## hydroxylated α-cristobalite SiO2(101) (4.9 OH/nm², single silanols), etch step (*O)SiCl3 + HCl(g) → *OH + SiCl4(g) (HCl breaking the last Si-O back bond; once the site has reacted with 2 HCl), cell area 1.63 nm²
r²SCAN+rVV10 results
remark: this method missed its lab check on barriers
forward barrier from the adsorbed state: 1.86 eV
transition-state energy relative to the separated reactants: 1.36 eV
reverse barrier from the adsorbed products: 1.27 eV